First-principles data

- ZnSe (F-43m), V_Se at the Zn core of the 30° Shockley partial dislocation, Burgers vector 1/6⟨112⟩, line along ⟨110⟩, glide plane (111), core structure: glide set, unreconstructed, one defect per 16.0 Å of line: HSE06 on r²SCAN geometries (remark: not checked against measurements) most stable charge state at the dislocation core with the Fermi level at mid-gap 0.00 e, ground-state charge of the defect in bulk material away from the dislocation, EF at the middle of the band gap 2 e, charge transition level ε(+2/0) at the dislocation core, relative to the bulk VBM 0.75 eV, charge transition level ε(0/-2) at the dislocation core, relative to the bulk VBM 1.62 eV, bulk defect level (+2/0) above Ev 1.40 eV
- GaN (P63mc), Cd on Ga's site at the threading edge (a-type) dislocation, Burgers vector 1/3⟨11-20⟩, line along [0001], glide plane (1-100), core structure: 5/7 ring, one defect per 10.4 Å of line: HSE06 on r²SCAN geometries (remark: not checked against measurements) equilibrium charge state q at the dislocation core for EF = E_VBM + 51% of Eg 0.00 e, ground-state charge of the defect in bulk material away from the dislocation, Fermi level 51% of the gap above the valence band edge -1 e, charge transition level ε(0/-1) at the dislocation core, relative to the bulk VBM 1.81 eV, bulk defect level (0/-1) above Ev 0.40 eV
- an extra Ag atom in amorphous La2O3, Fermi level at mid-gap: DD-PBE0 on r²SCAN geometries (remark: not checked against measurements; a learned potential made the glass) stable charge state q 1 e
- interstitial Sb in 42% H a-SiC:H, Fermi level in the centre of the gap: r²SCAN (remark: not checked against measurements; the glass is a bond-switching model) stable charge state q 0.00 e
- GaAs (F-43m), Ge on Ga's site at the As core of the 30° Shockley partial, Burgers vector 1/6⟨112⟩, line along ⟨110⟩, glide plane (111), core structure: glide set, with its core atoms paired along the line, one defect per 16.0 Å of line: HSE06 on r²SCAN geometries (remark: not checked against measurements) most stable charge state at the dislocation core with the Fermi level at mid-gap 1 e, ground-state charge of the defect in bulk material away from the dislocation, EF at the middle of the band gap 1 e
- an extra Zn atom in amorphous MgSiO3, Fermi level at mid-gap: r²SCAN (remark: not checked against measurements; a learned potential made the glass) stable charge state q 2 e
- SiC (P6_3mc), Ni_i at the 90° Si-core Shockley partial in the basal plane, 4H polytype, Burgers vector 1/3⟨1-100⟩, line along ⟨11-20⟩, glide plane (0001), core structure: glide set, with the single-period reconstruction, one defect per 12.3 Å of line: HSE06 on r²SCAN geometries (remark: not checked against measurements) most stable charge state at the dislocation core with the Fermi level at mid-gap 0.00 e, ground-state charge of the defect in bulk material away from the dislocation, EF at the middle of the band gap 0.00 e, charge transition level ε(+2/+1) at the dislocation core, relative to the bulk VBM 1.18 eV, charge transition level ε(+1/0) at the dislocation core, relative to the bulk VBM 1.25 eV, charge transition level ε(0/-1) at the dislocation core, relative to the bulk VBM 2.27 eV, bulk defect level (+2/+1) above Ev 0.38 eV
- Si (Fd-3m), Mn_Si at the 60° perfect dislocation, Burgers vector 1/2⟨110⟩, line along ⟨110⟩, glide plane (111), core structure: glide set, with a 5/7 ring and its core atoms paired along the line, one defect per 15.4 Å of line: HSE06 on r²SCAN geometries (remark: not checked against measurements) most stable charge state at the dislocation core with the Fermi level at mid-gap 0.00 e, ground-state charge of the defect in bulk material away from the dislocation, EF at the middle of the band gap 0.00 e, charge transition level ε(+1/0) at the dislocation core, relative to the bulk VBM 0.40 eV, charge transition level ε(0/-1) at the dislocation core, relative to the bulk VBM 0.68 eV, bulk defect level (+1/0) above Ev 0.26 eV, bulk defect level (0/-1) above Ev 0.61 eV
- AlAs (F-43m), Fe on Al's site at the Al core of the 30° Shockley partial, Burgers vector 1/6⟨112⟩, line along ⟨110⟩, glide plane (111), core structure: glide set, with its core atoms paired along the line, one defect per 16.1 Å of line: HSE06 on r²SCAN geometries (remark: not checked against measurements) most stable charge state at the dislocation core with the Fermi level at mid-gap 1 e, ground-state charge of the defect in bulk material away from the dislocation, EF at the middle of the band gap -1 e, bulk defect level (0/-1) above Ev 0.82 eV
- extra Mo atom in organosilicate glass (SiCOH) with CH2 as a quarter of its bridges, Fermi level in the centre of the gap: r²SCAN+rVV10 on r²SCAN geometries (remark: not checked against measurements; the glass is a bond-switching model; no lower charge was tried) stable charge state q 0.00 e
- InP (F-43m), H in an interstitial site at the In core of the perfect 60° dislocation, Burgers vector 1/2⟨110⟩, line along ⟨110⟩, glide plane (111), core structure: glide set, with a 5/7 ring and a single period, one defect per 16.7 Å of line: HSE06 on r²SCAN geometries (remark: not checked against measurements) most stable charge state at the dislocation core with the Fermi level at mid-gap 1 e, ground-state charge of the defect in bulk material away from the dislocation, EF at the middle of the band gap 1 e, bulk defect level (+1/-1) above Ev 1.33 eV
- an extra Zn atom in amorphous La2Si2O7, Fermi level at mid-gap: r²SCAN (remark: not checked against measurements; a learned potential made the glass) stable charge state q 2 e
- AlSb (F-43m), Ge_Al at the Sb core of the 90° Shockley partial dislocation, Burgers vector 1/6⟨112⟩, line along ⟨110⟩, glide plane (111), core structure: glide set, with the double-period reconstruction, one defect per 17.5 Å of line: HSE06 on r²SCAN geometries (remark: not checked against measurements) most stable charge state at the dislocation core with the Fermi level at mid-gap -2 e, ground-state charge of the defect in bulk material away from the dislocation, EF at the middle of the band gap 1 e, bulk defect level (+1/0) above Ev 1.18 eV, bulk defect level (0/-1) above Ev 1.50 eV